r²SCAN+rVV10 gives triclinic F7 Os1 (No. 2) a net magnetic moment μ of 0.00 μ_B/atom.